We ran a mean-field microkinetic model on r2SCAN+rVV10//rev-vdW-DF2 (worse than guessing on published processes) on thermal ALD of Rh on Rh(111) from Rh(acac)(CO)2, then H2O (doses: 10 Pa for 2 s then 100 Pa for 10 s, with 5 s purges, acac: acetylacetonate) (remark: this model missed its lab check; the model has no sink for the precursor's carbon, so any that stays limits growth; saturation is unsure, as dense layers rebuild the surface; the slab's lower magnetic state isn't used; self-limited growth, with solid C favoured) and found that its net Rh growth per cycle (300 °C) is 4.3 atoms/nm².
We ran a mean-field microkinetic model on RPBE//rev-vdW-DF2 (worse than guessing on published processes) on thermal ALD of RhSi on Si-terminated MnP-type RhSi(011) (axes b < a < c) from Rh(Me-amd)(CO)2, then Si3H8 (doses: 10 Pa for 2 s then 100 Pa for 10 s, with 5 s purges, Me-amd: N,N'-dimethylacetamidinate) (remark: this model missed its lab check; growth from the precursor alone may be false; the precursor already loosens a ligand as it lands; the model has no sink for the precursor's carbon, so any that stays limits growth; no growth of RhSi, with solid C favoured; that may be false, as this functional puts deposition too far uphill; not yet steady) and found that its net Rh growth per cycle (100 °C) is 0.022 atoms/nm² and its net Si growth per cycle (100 °C) is 0.00 atoms/nm².